Calculated properties

[r²SCAN] ordered Hf0.5Zr0.5O2 (Pc), C_O–N_O center, polar orthorhombic phase, Hf and Zr in alternate (001) planes, charge +1, at a 4-fold site of O, C1 symmetry, local vibrational mode: the only one, mainly a stretch of N-C (remark: its lab check passed, but had no case like this): harmonic vibrational frequency = 1383 cm⁻¹, ν̃_harm (¹⁴N → ¹⁵N at the defect's N) = 1362 cm⁻¹, harmonic vibrational wavenumber after ¹²C → ¹³C isotopic substitution of the defect's C = 1354 cm⁻¹
[r2SCAN+rVV10] α-Al2O3(0001) (hydroxylated, bridging OH: 15.3 nm⁻²), band of the bend of OH bonded to two Al (the highest in wavenumber of 3 such; one mode per cell) at the reacting site before the step O-H* + SiCl4 → O-SiCl3* + HCl, 1.4 nm² supercell (remark: such values missed their lab check in r2SCAN+rVV10): harmonic frequency = 931 cm⁻¹, vibrational wavenumber in the harmonic approximation with hydrogen exchanged for deuterium = 706 cm⁻¹
[GGA-PBEsol] α-cristobalite SiO2(101) with 4.9 single silanols per nm², band of the Hf-Cl stretch of Cl bonded to Hf (the higher in wavenumber of 2 such; one mode per cell) at the reacting site after the step O-HfCl3* + N2H4 → O-HfCl2(NHNH2)* + HCl (earlier: HfCl4 binds at O-H and loses Cl as HCl), 1.6 nm² cell (remark: such values missed their lab check in r2SCAN+rVV10; the product may have lower forms; less sure, as it couples to atoms that were held): harmonic frequency = 363 cm⁻¹
[PBEsol at r2SCAN's lattice] silicon (Si), point defect C_i, charge -1, Cs symmetry, local vibrational mode: the 2nd highest of 2: harmonic vibrational frequency (64-site supercell, single k-point) = 819 cm⁻¹
[r2SCAN+rVV10] otherwise H-passivated (110) surface of Ge, loss peak (mostly the Ge-H stretch of GeH bonded to three Ge) in the infrared difference spectrum (after less before, reacting groups only, field normal to the surface, 20 cm-1 line width) of the step AsH3(g) → AsH2* + H* (at two bonded surface atoms (bare Ge and bare Ge)), 1.4 nm² supercell (remark: the product may have lower forms): harmonic frequency = 2019 cm⁻¹
[PBEsol at r2SCAN's lattice] monoclinic hafnium oxide, N_O–N_O center, charge +4, at a 3-fold site of O, C1 symmetry, local vibrational mode: the only one, mainly a stretch of N-N (remark: its lab check passed, but had no case like this): harmonic vibrational frequency = 2141 cm⁻¹
[r²SCAN] hafnium silicate (HfSiO4) (I41/amd), Si_Hf–H_i center, charge -1, C1 symmetry, local vibrational mode: the highest of 4, mainly a stretch of Si-H: harmonic vibrational frequency = 2730 cm⁻¹, wavenumber ν̃ in the harmonic approximation for ²H on the defect's H site = 1966 cm⁻¹, wavenumber ν̃ in the harmonic approximation (Si-30 replacing Si-28 on the defect's Si site) = 2727 cm⁻¹
[r2SCAN+rVV10] NH2/NH-terminated β-Si3N4(0001) (6.0 NH2 nm⁻², 6.0 NH nm⁻²), gain peak (mostly the scissor of NH2 bonded to Si; the higher in wavenumber of 2 such) in the infrared difference spectrum (after less before, reacting groups only, field normal to the surface, 20 cm-1 line width) of the step N-MoF5* + NH3 → N-MoF4(NH2)* + HF (earlier: MoF6 binds at N-H and loses F as HF; one surface proton had also moved), 1.5 nm² supercell (remark: such values missed their lab check in r2SCAN+rVV10; the product may have lower forms): harmonic frequency = 1596 cm⁻¹
[r²SCAN] zinc oxide (ZnO), Li_Zn–H_i center, charge 0, C3v symmetry, local vibrational mode: the 4th highest of 5, in a phonon gap (remark: its lab check passed, but had no case like this): harmonic vibrational frequency = 330 cm⁻¹, wavenumber ν̃ in the harmonic approximation for ²H on the defect's H site = 325 cm⁻¹, harmonic vibrational wavenumber after ⁷Li → ⁶Li substitution of the defect Li atom = 333 cm⁻¹, harmonic frequency ω with an O atom 0.97 Å away from the defect's H labeled as ¹⁸O instead of ¹⁶O = 319 cm⁻¹
[HSE06 at r2SCAN's lattice] m-zirconia, Y_Zr–H_i center, charge 0, C1 symmetry, local vibrational mode: the highest of 2, mainly a stretch of O-H: harmonic vibrational frequency = 3609 cm⁻¹
[rev-vdW-DF2] 4H-SiC(0001), with one H on each top Si atom, band of the Hf-Cl stretch of Cl bonded to Hf (mixed with the motion of the slab's own bonds; 2 modes per cell) at the reacting site after the step Si-H* + HfCl4 → Si-HfCl3* + HCl, 1.0 nm² cell (remark: the product may have lower forms; less sure, as it couples to atoms that were held): intensity-weighted ⟨ν̃_harm⟩ = 363 cm⁻¹
[ωB97X-D3(BJ)] gaseous HCHO⁺, doublet, cation of: formaldehyde: harmonic wavenumber of normal mode 1 of 6 in order of increasing frequency = 845 cm⁻¹, harmonic wavenumber of normal mode 2 of 6 in order of increasing frequency = 1088 cm⁻¹, harmonic wavenumber of normal mode 3 of 6 in order of increasing frequency = 1264 cm⁻¹, harmonic wavenumber of normal mode 4 of 6 in order of increasing frequency = 1709 cm⁻¹, harmonic wavenumber of normal mode 5 of 6 in order of increasing frequency = 2820 cm⁻¹, harmonic wavenumber of normal mode 6 of 6 in order of increasing frequency = 2925 cm⁻¹
[ωB97X-D3(BJ)] gaseous CHCl⁻, doublet, anion of: chloromethylene: harmonic wavenumber of normal mode 1 of 3 in order of increasing frequency = 492 cm⁻¹, harmonic wavenumber of normal mode 2 of 3 in order of increasing frequency = 1148 cm⁻¹, harmonic wavenumber of normal mode 3 of 3 in order of increasing frequency = 2813 cm⁻¹
[ωB97X-D3(BJ)] gaseous MgCl(SH), name: chloro(sulfanyl)magnesium: harmonic wavenumber of normal mode 1 of 6 in order of increasing frequency = 98 cm⁻¹, harmonic wavenumber of normal mode 2 of 6 in order of increasing frequency = 109 cm⁻¹, harmonic wavenumber of normal mode 3 of 6 in order of increasing frequency = 316 cm⁻¹, harmonic wavenumber of normal mode 4 of 6 in order of increasing frequency = 542 cm⁻¹, harmonic wavenumber of normal mode 5 of 6 in order of increasing frequency = 608 cm⁻¹, harmonic wavenumber of normal mode 6 of 6 in order of increasing frequency = 2740 cm⁻¹
[RPBE at r2SCAN's lattice] rhombohedral lanthanum aluminate, V_O–H_i center, charge +1, C2 symmetry, local vibrational mode: the 3rd highest of 3 (remark: the H fills the vacancy): harmonic vibrational frequency (80-site supercell, single k-point) = 927 cm⁻¹
[r²SCAN] gallium nitride (GaN), B_Ga–H_i center, charge +1, Cs symmetry, local vibrational mode: the 10th highest of 13, mostly of atoms other than the defect's H and B, in a phonon gap (remark: its lab check passed, but had no case like this): harmonic vibrational frequency = 485 cm⁻¹, harmonic LVM frequency for ¹⁵N instead of ¹⁴N at one nitrogen located 1.52 Å from the defect boron = 477 cm⁻¹